First-principles data

We ran r²SCAN on La2Ag2O2TeSe (P4mm) (at 300 K) and found that its a-axis phonon thermal conductivity κph is 1.8 W/m-K, its lattice thermal conductivity κl in the b direction is 1.8 W/m-K and its c-axis lattice thermal conductivity is 0.58 W/m-K.
When monoclinic CoNiP4O12 (C2/c) (at 600 kelvin) is calculated with r²SCAN+U, the a-axis phonon thermal conductivity κph is 1.1 W/m-K, the lattice thermal conductivity κl in the b direction is 1.3 W/m-K and the c-axis lattice thermal conductivity is 1.2 W/m-K.
We ran r²SCAN+rVV10 on monoclinic SnSr2SbAs (P2_1/m) (at 300 kelvin) and found that its median heat-carrier MFP is 28 nm, its median speed of heat-carrying phonons is 1.6 km/s and its median lifetime of heat-carrying phonons is 16 ps.
When V7Ge (Pm-3) is calculated with r²SCAN, the plasma frequency ωp is 2.8 eV, the root-mean-square Fermi velocity is 0.20 ×10⁶ m/s, the DOS at EF summed over both spin channels is 1.05 per eV per atom, the Eliashberg coupling constant λ is 0.68, the transport electron-phonon coupling constant is 0.69 and the λtr-weighted median phonon energy is 26 meV.
We ran r²SCAN on triclinic SrBiO5As (P-1) (at 600 kelvin) and found that its median heat-carrier MFP is 13 nm, its median speed of heat-carrying phonons is 2.2 km/s and its median lifetime of heat-carrying phonons is 5.3 ps.
We ran r²SCAN on CaNb2O6 (C2/m) and found that its band center of the strongest IR absorption is 516 cm^-1, its intensity of the strongest IR band is 2908 km/mol, its sum of infrared (IR) band intensities is 10493 km/mol and its highest infrared-active longitudinal optical mode frequency is 898 cm^-1.
We ran r²SCAN on orthorhombic Zr4N (Cmce) and found that its root-mean-square displacement of zirconium atoms along a at 298 K is 0.069 Å, its root-mean-square displacement of zirconium atoms along b at 298 K is 0.067 Å, its root-mean-square displacement of zirconium along the c axis at 298 K is 0.069 Å, its root-mean-square displacement of nitrogen atoms along a at 298 K is 0.068 Å, its root-mean-square displacement of nitrogen atoms along b at 298 K is 0.072 Å and its root-mean-square displacement of nitrogen along the c axis at 298 K is 0.069 Å.
We ran r²SCAN on La4O4Te3 (Amm2) (remark: has imaginary modes) and found that its most negative vibrational frequency of the lattice is -11 cm^-1, its maximum phonon frequency is 493 cm^-1 and its ωLO,max at Γ is 478 cm^-1.